Simulation summary

reaction Rh(hfac)(CO)2(g) + 5/2 chd(g) → Rh(s) + 5/2 C6H6(g) + 2 CF3CHO(g) + 2 CO(g) + CH4(g), chd: 1,3-cyclohexadiene, hfac: hexafluoroacetylacetonate
functional: optB88-vdW//rev-vdW-DF2
remark: this method missed its lab check, putting depositions too far uphill
electronic reaction energy: 0.47 eV
reaction free energy with each gas at 1 bar (200 °C): -2.75 eV
reaction free energy with each gas at 1 bar (300 °C): -3.36 eV
reaction free energy with each gas at 1 bar (400 °C): -3.96 eV

otherwise H-terminated Si(110), reaction GeCl2(g) → GeCl2* (addition to dangling bonds; the Ge atom bridges the two sites) at two bonded surface atoms (bare Ge and bare Ge), 1.25 nm² supercell
functional: HSE06-D3(BJ)//r2SCAN+rVV10 with a CCSD(T) cluster correction
remark: not checked against measurements; one of the step's bonds has already formed
adsorption energy before reaction (negative if bound): -0.82 eV

Cl-for-O substitution in amorphous In-Ga oxide with 1 In to every 1 Ga, O site, d(O–Ga) = 1.98, 2.04 Å and d(O–In) = 2.16, 2.54 Å in the defect-free cell, E_F = E_CBM, chemical potentials from ½Cl2 and ½O2
functional: HSE06 (relaxed in HSE06)
remark: a learned potential made the glass; not checked against measurements; one site in one model
formation energy (charge +1): 1.82 eV
formation energy (charge -1): 4.10 eV

amorphous Ta2O5 with 4.7 OH per nm², reaction O-H* + MoCl5 → O-MoCl4* + HCl at a full inhibitor layer of bis(dimethylamino)dimethylsilane (bound by SiMe2(NMe2)2 + H* → SiC4H12N* + C2H7N; 3.1 per nm²), less one molecule per cell,, 1.27 nm² cell
functional: rev-vdW-DF2//r2SCAN+rVV10
remark: not checked against measurements; an unconfirmed saddle; one patch of a glass that a learned potential made; other bonds change too; the slab has a lower form
transition-state energy (relative to the separated reactants): -0.41 eV
shift of the transition-state energy by the inhibitor (inhibited less uninhibited surface, each at its best site): 1.53 eV

a-InGaZnO4 (cooling rate 3 K/ps), nearest metal to an H on metal at interstitial H (charge -1)
functional: HSE06 ΔSCF on r2SCAN geometries
remark: not checked against measurements; a learned potential made the glass; most sites include a lasting rearrangement of the glass; most sites probably have a lower form
scatter (1σ) of the core-level In 3d binding-energy shift (over 7 sites where that is In): 0.33 eV
scatter (1σ) of the core-level Zn 2p binding-energy shift (over 15 sites where that is Zn): 0.22 eV

transition state of the gas-phase oxygen transfer Ir(acac)(CO) + N2O → IrO(acac)(CO) + N2, triplet path; acac: acetylacetonate
functional: ωB97X-D3(BJ)
N-O distance (breaking bond): 1.33 Å
N-O Mayer bond order (breaking bond): 1.12
Ir-O distance (forming bond): 2.18 Å
Ir-O Mayer bond order (forming bond): 0.48

N2 on Se's site in free-standing monolayer 2H-MoSe2
functional: rev-vdW-DF2
most stable charge with Fermi level in mid gap: 0.00 e

a-SiO2 terminated by OH at an areal density of 4.1 nm⁻², band of the wag of CH2 bonded to C and N (mixed with the umbrella of CH3 bonded to C; 2 modes per cell) at the reacting site before the step O-H* + O-Hf(NEtMe)3* → (O)2Hf(NEtMe)2* + HNEtMe (earlier: Hf(NEtMe)4 binds at O-H and loses NEtMe as HNEtMe), 1.5 nm² surface cell
functional: r2SCAN+rVV10
remark: not checked against measurements; one small patch, and a learned potential made the glass
infrared intensity (per cell, field normal to the surface): 10 km/mol

hydrogen interstitial (H_i) in amorphous Ga-Zn oxide with Ga:Zn = 2:1, 168-atom supercell, sample 5
functional: hybrid DFT (HSE06)
remark: a learned potential made the glass; not checked against measurements; the RPA puts such levels lower in energy
transition level below conduction band (+1/-1, between each charge's most stable site, counting only the hydride at -1): 0.27 eV
transition level below conduction band (+1/-1, between each charge's most stable site): 0.27 eV

Me-amd adsorbed on Al/Ni-terminated NiAl(110) precovered with 5.3 Al(CH3) per nm², 0.94 nm² cell, Me-amd: N,N'-dimethylacetamidinate
functional: optB88-vdW//rev-vdW-DF2
remark: the same calculation in rev-vdW-DF2 missed its lab check on clean surfaces; an adsorbed state may be short-lived
formation energy (against CH4(g), NH3(g) and H2(g)): 3.98 eV
change in adsorption energy from the clean surface (positive if weaker): 1.00 eV

Cl-for-Al substitution at the metastable Σ5 (310)[001] STGB of θ-CuAl2, area per solute atom of 0.91 nm²
functional: RPBE
remark: not checked against measurements; a lower structure may exist
Rice-Wang change in the work of separation per solute atom (negative if embrittling) (solute at its most stable site on either fracture surface): -1.67 eV

Ir(111) (clean surface), surface Ir atom (bonded to 9 Ir, and to 2 C of the adsorbate; 0.1 Å above the adsorbate-free surface's top heavy atom; one of 2 alike) beside intact adsorbed benzene, 0.98 nm⁻² coverage
functional: r2SCAN ΔSCF on r2SCAN+rVV10 geometries
remark: its lab check passed, but had no case like this
core-level Ir 4f7/2 binding energy (from the Fermi level, calibrated to one measured line): 60.63 eV
core-level Ir 4f7/2 binding-energy shift (relative to the substrate's own line): -0.18 eV
initial-state part of the Ir 4f7/2 shift (relative to the substrate's own line): -0.36 eV
final-state (screening) part of the Ir 4f7/2 shift (relative to the substrate's own line): 0.18 eV

reaction of the F⁻ anion with the silicon nitride model compound Si(OH)3-N(SiH3)2 to break the Si–N bond under aqueous conditions, 3 additional explicit water molecules, 1 M etchant, associative mechanism
functional: r2SCAN-D4/SMD//B3LYP-D4
remark: this method missed its lab check; ωB97M-V's Si-N barriers are far below those from measured etch rates
Gibbs energy barrier at 25 °C (largest rise from the reactants or any minimum reached first): 68.7 kJ/mol
log10 of the Eyring rate per bond in s⁻¹ (25 °C, 1 mol/L of etchant): 0.8

AlB2-type magnesium diboride in No. 191, orientation-averaged, single crystal, diffuse surface scattering (p = 0)
functional: RPBE + a Boltzmann size-effect model
remark: not checked against measurements; its bulk resistivity comes from a calculation that missed its lab check
thin-film resistivity at 295 K (5 nm thick): 15.7 μΩ cm
thin-film resistivity at 295 K (10 nm thick): 11.4 μΩ cm
thin-film resistivity at 295 K (20 nm thick): 9.04 μΩ cm
thin-film resistivity at 295 K (50 nm thick): 7.49 μΩ cm

wurtzite AlN, (0001) film at -2% biaxial strain
functional: DFT (r2SCAN)
remark: the same calculation in HSE06 missed its lab check
calculated band gap: 5.27 eV

Ge-Sn bond breaking by HF(aq) in GeSn modeled as a GeF3-SnH3 cluster, 3 additional explicit water molecules, 1 M etchant, associative mechanism
functional: LC-ωPBE-D3(BJ)/SMD//B3LYP-D4
remark: this method missed its lab check
Gibbs energy barrier at 25 °C (largest rise from the reactants or any minimum reached first): 201.2 kJ/mol
log10 of the Eyring rate per bond in s⁻¹ (25 °C, 1 mol/L of etchant): -22.5

gas-phase ion-pair formation e⁻ + GeMe2(SiH3) → GeMe(SiH3)⁺ + CH3⁻ + e⁻
functional: ωB97M-V//ωB97X-D3(BJ)
remark: not checked against measurements
thermochemical threshold energy at 0 K: 9.82 eV

gas-phase dissociation RuCpMe(CO) → RuMe(CO) + Cp
functional: PBE0-D3(BJ)//ωB97X-D3(BJ)
remark: not checked against measurements
bond dissociation energy at 0 K: 3.64 eV

gaseous V(OH)2, name: dihydroxovanadium
functional: PBE0-D3(BJ)//ωB97X-D3(BJ)
remark: not checked against measurements
vertical ionization energy: 7.81 eV
adiabatic ionization energy: 7.60 eV
vertical electron affinity: 0.08 eV

wurtzite AlN alloyed with Gd at 25% of the cation sites, relaxed lattice parameters and positions (zero stress), one Al36Gd12N48 SQS, no configurational averaging
functional: DFT (LDA)
remark: not checked against measurements
lattice constant a: 3.266 Å
lattice constant c: 5.115 Å

the reaction Al(CH3)2Cl2* + RhCl2* → Al(CH3)Cl2* + Rh(CH3)Cl2* on Al/Rh-terminated RhAl(110)
functional: optB88-vdW//rev-vdW-DF2
remark: the same calculation in rev-vdW-DF2 missed its lab check; a lower path, on which other bonds change too, may exist
activation barrier from the separately adsorbed reactants: 1.09 eV

acidic Si–O hydrolysis (cluster: Si(OH)F2-OSiH3, model for: SiO2, etchant: aq. H3O⁺), 3 additional explicit water molecules, 1 M etchant, associative mechanism
functional: PBE0-D3(BJ)/SMD//B3LYP-D4
remark: this method missed its lab check; the change with temperature is unreliable; probably too high, as the hydronium must stay beside the bond
log10 of the Eyring rate per bond in s⁻¹ (80 °C, 1 mol/L of etchant): 0.5
log10 of the Eyring rate per bond in s⁻¹ (160 °C, 1 mol/L of etchant): 0.8

vacancy-compensated Ga-doped Pca2₁ ZrO2, Ga on 6.25% of cation sites and vacancies on 1.56% of O sites, σ = 0, Zr30Ga2O63 SQS (one configuration), monodomain, direction 1 = longest axis, direction 3 = +P defined from the fluorite structure
functional: DFT-PBEsol
remark: not checked against measurements
elastic constant C11: 313 GPa
elastic constant C22: 366 GPa
elastic constant C33: 372 GPa
elastic constant C23: 127 GPa
elastic constant C13: 102 GPa
elastic constant C12: 128 GPa

free-standing (111) slab of polar orthorhombic (Pca21) Hf0.5Zr0.5O2 with 3 cation layers, polarization along the c axis, alternating Hf/Zr layers, coverage of 4 H2O per 45 Å² on each surface
functional: r2SCAN+rVV10
remark: the same calculation in HSE06 missed its lab check; some molecules are loosely bound and turn easily; sensitive to the arrangement of H; the k-mesh can miss a band edge
ionisation energy (from the bulk band edge, polarization's positive face): 5.52 eV
ionisation energy (from the bulk band edge, polarization's negative face): 7.90 eV